crystal; space group; case; theory; remark; theoretical E_g [eV]; observed
Zr2TiS3Se3; Cm; -; rVV10; doubtful: the gap is so narrow that the bands may be crossed or inverted; 0.14; -
CaMg3Cu3; P63/m; -; HSE03; -; 0.00; -
Y-Rh-Ga compound Y2RhGa3; -; (10-10) film, thickness t ≈ 14 Å (ordered-cell indices), Pb substitution at the outermost Ga sites; HSEsol; -; 0.00; -
NiBiSe; -; (001) film, about 9 Å thick, with In for the outermost Bi; r²SCAN; -; 0.00; -
Rh-Co-Al compound RhCo2Al4; R-3m; (11-20) facet, thickness t = 10.2 Å; HSE06; -; 0.00; -
francium chromium selenide (FrCrSe2); R3m; (11-20) facet, thickness t = 7.7 Å; rMGGAC; doubtful; 0.92; -
ordered MgSe0.75S0.25; Pm-3m; -; r²SCAN; -; 2.64; -
ordered In0.4Ga0.6Sb; I-4m2; -; r²SCAN+rVV10; doubtful: the gap is so narrow that the bands may be crossed or inverted; 0.12; In0.4Ga0.6Sb (alloy, F-43m): band gap 0.4 eV (polycrystal, 300 K, electrical and optical)
RbCaCl3; P4/mbm; -; HSE06; -; 6.55; -
potassium manganese mercury chloride (K2MnHgCl6); P-1; (1 1 0) facet, thickness t = 14.4 Å; HSE06; "not the ground state; doubtful: the cells may differ in a second way, such as a distortion that only some of them made, so their differences needn't come from the stated change"; 3.92; -
Mn-Ir compound MnIr3; P-6m2; (11-20) facet, thickness t = 8.0 Å; LDA; doubtful; 0.00; -
MgYRh2Sn2; C2/m; -; optB88-vdW; -; 0.00; -